Sc2TaCo2 (space group No. 65) / r2SCAN / density of states within about 0.2 eV of the Fermi level: 1.045 states/eV per atom
TaRuCo2 (space group P4/mmm) / BEEF-vdW / density of states within about 0.2 eV of the Fermi level: 1.065 states/eV per atom / mean Fermi velocity: 3.105 10⁵ m/s